DFT results

According to r2SCAN+rVV10 with HSE06 band edges, the Si_Cd defect in zinc-blende cadmium(II) telluride (under the most favourable growth conditions for the dopant, Δμ_Si = 0 eV and Δμ_Cd = -0.87 eV relative to the elemental phases) (remark: not checked against measurements) has a formation energy with Fermi level at valence band top (charge +2) of -0.23 eV, a formation energy with Fermi level at valence band top (charge +1) of 0.67 eV, a formation energy with Fermi level at valence band top (charge 0) of 1.81 eV and a formation energy with Fermi level in mid gap of 1.34 eV.
According to r2SCAN with HSE06 band edges, In on La's site in rhombohedral LaAlO3 (R-3c) (in the growth that favours it most, with chemical potentials relative to the elements of -0.02 eV for In and -5.18 eV for La) (remark: not checked against measurements) has a formation energy with Fermi level at valence band top (charge 0) of 1.56 eV, a formation energy with Fermi level at valence band top (charge -1) of 5.18 eV, a formation energy with Fermi level at valence band top (charge -2) of 8.71 eV and a formation energy with Fermi level in mid gap of 1.56 eV.
At the r2SCAN with HSE06 band edges level, Mo on Zn's site in zinc-blende ZnSe (F-43m) (in the growth that favours it most, with chemical potentials relative to the elements of 0 eV for Mo and -0.58 eV for Zn) (remark: not checked against measurements) shows a formation energy with Fermi level at valence band top (charge +2) of 0.32 eV, a formation energy with Fermi level at valence band top (charge +1) of 1.23 eV and a formation energy with Fermi level at valence band top (charge -1) of 6.00 eV.
According to r2SCAN with HSE06 band edges + a polaron self-interaction correction, the K_B defect in Al7BN8 (Cm, no. 8) (ordered phase of the alloy, optimal growth conditions for incorporation, chemical potentials of 0 eV (K) and -1.72 eV (B) relative to their elemental references) (remark: the host itself is unstable; the chemical potentials are unsure; not checked against measurements) has a formation energy with Fermi level at valence band top (charge -1) of 4.92 eV.
According to r2SCAN with HSE06 band edges, the Nb_Ga defect in zinc-blende gallium(III) phosphide (F-43m, no. 216) (under the most favourable growth conditions for the dopant, Δμ_Nb = -1.22 eV and Δμ_Ga = -0.06 eV relative to the elemental phases) (remark: the defect may not keep this charge in a larger cell; not checked against measurements) has a formation energy with Fermi level at valence band top (charge -2) of 7.09 eV and a formation energy with Fermi level at valence band top (charge -3) of 10.06 eV.
According to r2SCAN+rVV10 with HSE06 band edges, vanadium incorporated on the hafnium sublattice in 1T-hafnium disulphide (P-3m1, no. 164) (under the most favourable growth conditions for the dopant, Δμ_V = -2.93 eV and Δμ_Hf = -5.1 eV relative to the elemental phases) (remark: a lower state may be missing; not checked against measurements) has a formation energy with Fermi level at valence band top (charge -2) of 2.88 eV.
At the r2SCAN with HSE06 band edges level, the Ce_Al defect in GaAl7N8 (Cm, no. 8) (ordered alloy, Wyckoff 4b, NN: 4 N, d_avg = 1.89 Å, growth limit of lowest defect formation energy, Δμ(Ce) = -2.2 eV, Δμ(Al) = -2.05 eV vs. elements) (remark: not converged with the cell's size; the defect may not keep this charge in a larger cell; not checked against measurements) shows a formation energy with Fermi level at valence band top (charge -2) of 14.38 eV.
At the r2SCAN with HSE06 band edges level, the N_O defect in rhombohedral yttrium oxide fluoride (R-3m, no. 166) (under the most favourable growth conditions for the dopant, Δμ_N = -1.03 eV and Δμ_O = -4.68 eV relative to the elemental phases) (remark: not checked against measurements) shows a formation energy with Fermi level at valence band top (charge +3) of -3.48 eV, a formation energy with Fermi level at valence band top (charge +2) of -2.02 eV, a formation energy with Fermi level at valence band top (charge 0) of 2.28 eV, a formation energy with Fermi level at valence band top (charge -1) of 4.78 eV and a formation energy with Fermi level in mid gap of 1.46 eV.
At the r2SCAN+rVV10 with HSE06 band edges level, Rh on Al's site in Al4Sb3As (P-43m) (an ordered alloy, in the growth that favours it most, with chemical potentials relative to the elements of -1.83 eV for Rh and -0.48 eV for Al) (remark: a lower state may be missing; not checked against measurements) shows a formation energy with Fermi level at valence band top (charge +1) of 2.65 eV, a formation energy with Fermi level at valence band top (charge 0) of 3.14 eV and a formation energy with Fermi level in mid gap of 3.14 eV.
At the r2SCAN with HSE06 band edges + a hydrogenic model with r2SCAN's band mass level, Te on P's site in Ga3AlP4 (P-43m) (an ordered alloy, in the growth that favours it most, with chemical potentials relative to the elements of -0.24 eV for Te and -0.4 eV for P) (remark: not checked against measurements) shows a formation energy with Fermi level at valence band top (charge 0) of 1.82 eV.
According to r2SCAN+rVV10 with HSE06 band edges, the Ti_i defect in arsenic(III) selenide (C2/m, no. 12) (optimal growth conditions for doping, Ti at -3.52 eV on a chemical-potential scale where the pure element is 0) (remark: a lower state may be missing; not converged with the cell's size; not checked against measurements) has a formation energy with Fermi level at valence band top (charge +1) of 1.75 eV and a formation energy with Fermi level at valence band top (charge 0) of 2.65 eV.
At the r2SCAN with HSE06 band edges level, the Zr_Zn defect in MgZnO2 (Pmc21, no. 26) (ordered phase of the alloy, optimal growth conditions for incorporation, chemical potentials of -4.68 eV (Zr) and 0 eV (Zn) relative to their elemental references) (remark: the host itself is unstable; the chemical potentials are unsure; an unsure finite-size correction; not checked against measurements) shows a formation energy with Fermi level at valence band top (charge +2) of -4.13 eV and a formation energy with Fermi level in mid gap of -0.27 eV.